Crystal	Symmetry	Theory	Visible light transmittance of a 10 nm film [%]
CsPdH₃	P6₃/mmc, no. 194	r²SCAN	83
Ac2SI2	R-3m	r2SCAN+rVV10	65
ordered Ba₀.₅Ca₀.₅IrN	P-4m2, no. 115	r²SCAN	46
Pd₃InSn₂	Cmcm, no. 63	r²SCAN	31
CaF	P4/nmm, no. 129	r2SCAN+rVV10	83
ErS2	P4/nmm	r²SCAN	69
SrCuGe	P-6m2	r²SCAN	38
NdSe₂	P4/nmm, no. 129	r²SCAN	72
BaPdSb	P6₃/mmc, no. 194	r2SCAN+rVV10	45
HSeF	P1, no. 1	r2SCAN+rVV10	59
CaScPt₂Zn₂	P-3m1, no. 164	r²SCAN	34
SrGaGe	P63/mmc	r²SCAN	37
AgNTe₂	Cmmm, no. 65	r2SCAN+rVV10	53
ScAsS	P4/nmm, no. 129	r²SCAN	31
LaSe2S	Cmcm	r2SCAN+rVV10	56
Lu₂BiO₂	I4/mmm, no. 139	r²SCAN	82